DFT results

bilayer of HfSSe (S-Hf-Se from the bottom) on GaSe sliding from AbbA BaC to AbbA CbA stacking, atomic planes listed from the bottom, A/B/C for anions, layers strained to share one in-plane unit cell
functional: r²SCAN+rVV10
remark: not checked against measurements
interlayer binding energy (in AbbA CbA stacking): 15.98 meV/Å²
energy barrier for interlayer sliding away from AbbA CbA stacking: 18.21 meV per unit cell
sliding barrier per area (out of AbbA CbA stacking): 1.520 meV/Å²
barrier for layer sliding away from the AbbA BaC registry: 9.05 meV per unit cell

O at an interstitial site of the asymmetric (1 -5 5)/(-7 -1 1) grain boundary (Σ17, 61.9°) in fluorite CoSi2, MLFF-screened site, rank 41 out of 77 counting from the most stable, areal solute concentration 0.99 atoms/nm²
functional: GGA-PBEsol
remark: not checked against measurements; may depend on the cell's size
ΔE_seg relative to the lowest-energy bulk site in CoSi2 (negative values favor segregation): 0.25 eV

Zn2SnO4 (P4122) with F on 3.12% of the O sites (1.5×10²¹ cm⁻³), periodic array of neutral dopants, site beside 3 Zn and 1 Sn, at the undoped r2SCAN lattice, site symmetry 1, no spin-orbit coupling
functional: LAK on r²SCAN geometries
remark: the same calculation in HSE06 missed its lab check; another form is close in energy, and other methods may prefer it
Fermi energy referenced to the VBM: 3.534 eV
blue shift of the absorption edge: 1.266 eV
electron conductivity effective mass: 0.473 m_0
unscreened free-carrier plasma energy: 2.12 eV

bixbyite In2O3 in Ia-3, Mo on In's site, charge +1, spin 1, on the In site with 6 O at a mean 2.19 Å, about C2 symmetry, nucleus: In with 6 O at 2.11 to 2.24 Å, 3.85 Å from the atom with the most spin, mean of 2 alike
functional: PBEsol on HSE06 geometries
remark: rough, as it's sensitive to the k-mesh; the isotropic part lacks core polarization
isotropic hyperfine coupling constant a_iso for ¹¹⁵In: 20.1 MHz
b(¹¹⁵In) (A∥ = a + 2b): 0.30 MHz